DFT results

LC-ωPBE-D3(BJ)/SMD//B3LYP-D4 gives the aqueous cleavage of the Si-O bond of Si(OH)2-O in the ring Si(OH)2O(SiH2O)4 (a cluster model of SiO2) by HF2⁻ (3 further explicit waters, etchant at 1 mol/L, associative path) (remark: this method missed its lab check; the change with temperature is unreliable; rough, as its top isn't a saddle) a log₁₀(k_TST/s⁻¹) per bond (80 °C, [etchant] = 1 M) of 4.5. r²SCAN+rVV10 gives the reaction Si-O + HBr → Si-Br + H-O of one molecule with one Si-O bond in BPSG oxide with atomic ratios B/Si = 3/14 and P/Si = 2/14 (simulation cell Si28B6P4O75) (activated complex for one scissile bond (1.62 Å, chosen for a low TS), attacked Si center bound to 4 O, leaving-group O to 2 Si at 137° to the scissile bond) (remark: the glass is a bond-switching model) an interatomic distance from the attacked Si center to the leaving-group O of 2.03 angstrom, a distance between the attacked Si and the Br of the molecule of 2.35 angstrom, a Br(molecule)–H(transferred) distance of 2.24 angstrom and a distance between the leaving O and the transferred H of 0.98 angstrom.